Calculated properties

Calculations on PdAu4In (C2/m) with DFT (LDA) (remark: doubtful: it includes the strain energy of another functional's geometry) yield an energy of formation of -0.16 eV per atom.
Calculations on FePdNi3 (P-1, no. 2) with DFT-PBEsol yield an energy of formation of -0.02 eV per atom.
Calculations on MgMo2Si2 (P4/mbm, no. 127) with rev-vdW-DF2 (remark: doubtful: it includes the strain energy of another functional's geometry) yield an energy of formation of -0.15 eV per atom.
Calculations on Sc6Cu5Zn (Cmmm, no. 65) with DFT-PBEsol yield an energy of formation of -0.29 eV per atom.
With DFT (LDA), we obtain for Ta3Zr3GaBi2 (P-62m, no. 189) (remark: doubtful: the cell's symmetry or starting geometry may have kept it from a lower structure) an energy of formation of -0.15 eV per atom.
Calculations on Zr2CrTi2Mn (Cmcm) with DFT-PBEsol yield an energy of formation of -0.07 eV per atom.
Calculations on a sheet of Hf3TiBi4 (Pmmn) (1 layer) with r2SCAN+SOC (remark: doubtful: it includes the strain energy of another functional's geometry) yield an energy of formation of -0.18 eV per atom.
Calculations on FeAlGe (P42/mmc, no. 131) with WC (remark: doubtful: it includes the strain energy of another functional's geometry) yield an energy of formation of -0.21 eV per atom.
Calculations on Mg4Pt4Zn3In (P-43m, no. 215) with DFT-PBEsol yield an energy of formation of -0.45 eV per atom.
With BEEF-vdW, we obtain for CuIn (P6/mmm, no. 191) (remark: doubtful: it includes the strain energy of another functional's geometry) an energy of formation of 0.05 eV per atom.
Calculations on Zr2AgAl (I4/mmm, no. 139) with DFT-PBEsol yield an energy of formation of -0.27 eV per atom.
Calculations on YPd3Au4 (I4/mmm, no. 139) with DFT-HSE06 (remark: doubtful: it includes the strain energy of another functional's geometry) yield an energy of formation of -0.50 eV per atom.
Calculations on Ta3WCo6 (P1) with PET-OMat-S (machine-learned potential) yield an energy of formation of -0.13 eV per atom.
Calculations on CdAl4AsP3S (Pm, no. 6) with PET-OMAD-S (machine-learned potential) yield an energy of formation of -0.56 eV per atom.
With DFT-r2SCAN, we obtain for CaAgAs (P-62m, no. 189) an energy of formation of -0.90 eV per atom.
Measurements on AgSbS2 (phase not stated) find a formation enthalpy of -103 kJ/mol (298 K, EMF). With PBEsol+D3(BJ), we obtain for AgSbS2 (Pnma) (remark: doubtful: it includes the strain energy of another functional's geometry) an energy of formation of -0.23 eV per atom.
With PET-MAD-S 1.6 (machine-learned potential), we obtain for K2NaNbSe4 (I-42m, no. 121) an energy of formation of -1.29 eV per atom.
With SevenNet-0 (machine-learned potential), we obtain for 9R-BaGeO3 (R-3m) an energy of formation of -2.22 eV per atom.
With DFT-PBEsol, we obtain for ordered Cd0.75Hg0.25Se (Pmc21, no. 26) an energy of formation of -0.47 eV per atom.
With DFT-r2SCAN, we obtain for ScGa2AlO6 (C2/c, no. 15) an energy of formation of -2.83 eV per atom.
With r2SCAN+rVV10, we obtain for TaNbMo2Co10Al2 (Imm2, no. 44) an energy of formation of -0.01 eV per atom.
With DFT (LDA), we obtain for ordered InSe0.75S0.25 (Pm, no. 6) (remark: doubtful: it includes the strain energy of another functional's geometry) an energy of formation of -0.52 eV per atom.
With DFT-r2SCAN, we obtain for In5Bi (R32, no. 155) an energy of formation of 0.04 eV per atom.
Calculations on Na2Tl3Br5 (C2/m, no. 12) with DFT-PBEsol yield an energy of formation of -1.19 eV per atom.
Calculations on a 2D slab of CoO8Cl2 (R-3, no. 148) (1 ML) with mBEEF (remark: doubtful: it includes the strain energy of another functional's geometry) yield an energy of formation of -0.22 eV per atom.
Calculations on InGa4P4As (Cm) with DFT (LDA) (remark: doubtful: it includes the strain energy of another functional's geometry) yield an energy of formation of -0.33 eV per atom.
Calculations on Ni2CoRu3Si4 (P2/m) with DFT-r2SCAN yield an energy of formation of -0.34 eV per atom.
With MACE-MPA-0 (machine-learned potential), we obtain for La4As3N (Pm-3m) an energy of formation of -1.28 eV per atom.
Calculations on Ba3Cu2O5 (Immm) with DFT-PBEsol yield an energy of formation of -1.89 eV per atom.
Calculations on CaIr2Al9 (P6/mmm, no. 191) with r2SCAN+D3(BJ)-ATM yield an energy of formation of -0.54 eV per atom.
Calculations on Ta16Cu2Au2Al3Ga (I422, no. 97) with PET-MAD-S 1.6 (machine-learned potential) yield an energy of formation of -0.13 eV per atom.
Calculations on orthorhombic perovskite samarium scandate with MACE-MPA-0 (machine-learned potential) yield an energy of formation of -3.66 eV per atom.